Computed values

Calculations on a Se dopant on a S site (SeS) (next to 2 Nb and 1 W) in a sheet of NbWS<sub>2</sub>Te<sub>2</sub> (substitution level 1/12) with BEEF-vdW (remark: doubtful: the cells may differ in a second way, such as a distortion that only some of them made, so their differences needn't come from the stated change) yield a density of states N(E) averaged over approximately E<sub>F</sub> ± 0.4 eV of 0.528 states/eV per atom.
With PBEsol, we obtain for Ca substituting for La in La2Sn2O7 (Fd-3m) (1 in 8) (remark: doubtful: the moment doesn't fit the electron count, so bands are partly filled on this k-mesh) a net spin magnetisation per cell of 0.666 Bohr magnetons and a maximum spin magnetic moment on a single atom of 0.068 Bohr magnetons.
With PBEsol, we obtain for a Ga dopant on a Fe site (GaFe) in cubic perovskite BaFeO<sub>3</sub> (substitution level 1/7) a ΔE<sub>sub</sub> of -0.64 eV.
Calculations on a P dopant on a B site (PB) (site 1 of 2) in hexagonal Ta<sub>2</sub>CrB<sub>6</sub> (P6/mmm) (substitution level 1/24) with BEEF-vdW yield a density of states N(E) averaged over approximately E<sub>F</sub> ± 0.4 eV of 0.392 states/eV per atom, a spin polarization near the Fermi level of 19.38 %, a net spin magnetisation per cell of 8.291 Bohr magnetons and a maximum spin magnetic moment on a single atom of 2.111 Bohr magnetons.